Pu2Ni2In(100) surface [P4/mbm], slab thickness = 7.1 Å / HSE06 (remark: not the ground state) / work function: 2.9 eV
Ag2Cu7 [I4/mmm], (101) surface, 10.9 Å film / vdW-DF3-opt1 / work function: 4.6 eV
B19 MoPt(110) surface, slab thickness = 7.0 Å / rMS-RPBEl / work function: 4.5 eV
Pt, (10-10) film, about 10 Å thick, with Ir for the outermost Pt / LDA / work function: 6.0 eV
Ca4La(11-20) surface [R-3m], slab thickness = 7.6 Å / r2SCAN+SOC / work function: 2.8 eV
Pt2Al(100) surface [Pnma], slab thickness = 10.8 Å / mBEEF / work function: 4.9 eV
Sc6AgTe2(10-10) surface [P-62m], slab thickness = 20.2 Å / GGA-PBEsol / work function: 3.5 eV
L12 Ni3Si(311) surface, slab thickness = 7.3 Å / GGA-PBEsol / work function: 4.8 eV
Mg2Ga(0001) surface [P6_3/mmc], slab thickness = 7.2 Å / MS2 / work function: 3.8 eV
La2PdNiCu(010) surface [P2_1/m], slab thickness = 6.2 Å / HSE06 / work function: 3.0 eV
RuNi4Ga5 [P4/mmm], (110) surface, 6.2 Å film / r2SCAN+rVV10 / work function: 4.9 eV
SrRu2O6 [P-31m], (11-20) surface, 7.9 Å film / GGA-PBEsol / work function: 5.2 eV
YPt2In [P21/m], (100) surface, 10.5 Å film / r²SCAN / work function: 3.6 eV
CoPt2Cu(100) surface [I4/mmm], slab thickness = 7.6 Å / v2-sregTM / work function: 5.1 eV
tetragonal Zr2Cu(110) surface, slab thickness = 9.0 Å / r²SCAN / work function: 3.8 eV
Ba4Sr3Ca2 [C2/m], (010) surface, 10.0 Å film / HSE06 / work function: 2.5 eV
Ba3LaAg4(110) surface [P4/mmm], slab thickness = 11.1 Å / HSE06 / work function: 2.4 eV
ZrTi3V2C6(110) surface [C2/m], slab thickness = 8.7 Å / HSE06 / work function: 3.8 eV
BaRhGe3(100) surface [I4mm], slab thickness = 9.0 Å / r²SCAN / work function: 3.5 eV
Mg3YSc3, slab cut parallel to the (0001) plane, thickness: approx. 13 Å, indexing: ordered cell, substitution: Cd for outermost Mg / GGA-PBEsol / work function: 3.7 eV
Fe3SnGe, slab cut parallel to the (10-11) plane, thickness: approx. 8 Å, indexing: ordered cell, substitution: Ru for outermost Fe / BLYP / work function: 4.0 eV
HfCrS2Te2 [P2/m], two-dimensional structure, thickness of 2 layers / HSE06 (remark: doubtful: this k-mesh is coarse for a metal) / work function: 5.7 eV
full-Heusler HfNi2Sn [Fm-3m], (110) surface, 11.0 Å film / GGA-PBEsol / work function: 4.3 eV
In4SnTe5(100) surface [I4/mmm], slab thickness = 8.8 Å / r²SCAN / work function: 4.5 eV
Sc4HfAl2(10-11) surface [R-3m], slab thickness = 12.3 Å / HSE06 / work function: 3.3 eV
PdNi2Si4(11-20) surface [R-3m], slab thickness = 9.1 Å / r²SCAN / work function: 4.8 eV
BaCuSn3(100) surface [I4mm], slab thickness = 9.8 Å / vdW-DF2 / work function: 3.9 eV
TiZn [P4/mmm], (101) surface, 9.0 Å film / HSE06 / work function: 4.3 eV
La4Sn2O(100) surface [I4/mmm], slab thickness = 12.1 Å / r²SCAN / work function: 2.8 eV
MgMnAu2, slab cut parallel to the (110) plane, about 9 Å thick, with cadmium in place of the outermost magnesium / N12 / work function: 4.1 eV
BaSr2Zn, slab cut parallel to the (110) plane, thickness: approx. 8 Å, indexing: ordered cell, substitution: La for outermost Ba / optB88-vdW / work function: 1.5 eV
Ir3Co [R-3m], (11-20) surface, 5.4 Å film / r²SCAN (remark: doubtful) / work function: 5.0 eV